Calculated properties

Within binary-encounter-Bethe (BEB) theory on G0W0 levels//ωB97X-D3(BJ), gaseous SnH3(NiPr2) (name: (diisopropylamido)trihydridotin) (remark: not checked against measurements) is found to have a k_ion (Maxwellian electrons, kBT = 2 eV) of 7.4e-16 m³/s, a k_ion (Maxwellian electrons, kBT = 3 eV) of 5.6e-15 m³/s, a k_ion (Maxwellian electrons, kBT = 5 eV) of 3.5e-14 m³/s and a k_ion (Maxwellian electrons, kBT = 10 eV) of 1.8e-13 m³/s. gaseous IrBr (name: iridium monobromide) was studied in binary-encounter-Bethe (BEB) theory on G0W0 levels//ωB97X-D3(BJ) (remark: not checked against measurements), where its k_ion (Maxwellian electrons, kBT = 2 eV) equals 7.4e-16 m³/s, its k_ion (Maxwellian electrons, kBT = 3 eV) equals 4.9e-15 m³/s, its k_ion (Maxwellian electrons, kBT = 5 eV) equals 2.5e-14 m³/s and its k_ion (Maxwellian electrons, kBT = 10 eV) equals 1.1e-13 m³/s. Within binary-encounter-Bethe (BEB) theory on G0W0 levels//ωB97X-D3(BJ), gaseous CoS (name: cobalt monosulfide) (remark: not checked against measurements) is found to have a k_ion (Maxwellian electrons, kBT = 2 eV) of 5.5e-16 m³/s, a k_ion (Maxwellian electrons, kBT = 3 eV) of 3.4e-15 m³/s, a k_ion (Maxwellian electrons, kBT = 5 eV) of 1.7e-14 m³/s and a k_ion (Maxwellian electrons, kBT = 10 eV) of 7e-14 m³/s. Within binary-encounter-Bethe (BEB) theory on G0W0 levels//ωB97X-D3(BJ), gaseous GeFCl (name: chlorofluorogermylene) (remark: not checked against measurements) is found to have a k_ion (Maxwellian electrons, kBT = 2 eV) of 1.4e-16 m³/s, a k_ion (Maxwellian electrons, kBT = 3 eV) of 1.3e-15 m³/s, a k_ion (Maxwellian electrons, kBT = 5 eV) of 9.5e-15 m³/s and a k_ion (Maxwellian electrons, kBT = 10 eV) of 5.2e-14 m³/s. Within binary-encounter-Bethe (BEB) theory on G0W0 levels//ωB97X-D3(BJ), gaseous AlO2 (name: aluminium dioxide) (remark: not checked against measurements) is found to have a k_ion (Maxwellian electrons, kBT = 2 eV) of 1.6e-16 m³/s, a k_ion (Maxwellian electrons, kBT = 3 eV) of 1.3e-15 m³/s, a k_ion (Maxwellian electrons, kBT = 5 eV) of 8.5e-15 m³/s and a k_ion (Maxwellian electrons, kBT = 10 eV) of 4.3e-14 m³/s. gaseous Nb(OMe)2 (name: dimethoxoniobium) was studied in binary-encounter-Bethe (BEB) theory on G0W0 levels//ωB97X-D3(BJ) (remark: not checked against measurements), where its k_ion (Maxwellian electrons, kBT = 2 eV) equals 1.5e-15 m³/s, its k_ion (Maxwellian electrons, kBT = 3 eV) equals 7.3e-15 m³/s, its k_ion (Maxwellian electrons, kBT = 5 eV) equals 3.3e-14 m³/s and its k_ion (Maxwellian electrons, kBT = 10 eV) equals 1.3e-13 m³/s. gaseous SnCl3(OCH2CF3) (name: trichloro(2,2,2-trifluoroethoxo)tin) was studied in binary-encounter-Bethe (BEB) theory on G0W0 levels//ωB97X-D3(BJ) (remark: not checked against measurements), where its k_ion (Maxwellian electrons, kBT = 2 eV) equals 2.2e-16 m³/s, its k_ion (Maxwellian electrons, kBT = 3 eV) equals 2.5e-15 m³/s, its k_ion (Maxwellian electrons, kBT = 5 eV) equals 2e-14 m³/s and its k_ion (Maxwellian electrons, kBT = 10 eV) equals 1.3e-13 m³/s. Within binary-encounter-Bethe (BEB) theory on G0W0 levels//ωB97X-D3(BJ), gaseous W(PF3)4 (name: tetrakis(trifluorophosphine)tungsten) (remark: not checked against measurements) is found to have a k_ion (Maxwellian electrons, kBT = 2 eV) of 7.5e-16 m³/s, a k_ion (Maxwellian electrons, kBT = 3 eV) of 5e-15 m³/s, a k_ion (Maxwellian electrons, kBT = 5 eV) of 3e-14 m³/s and a k_ion (Maxwellian electrons, kBT = 10 eV) of 1.6e-13 m³/s.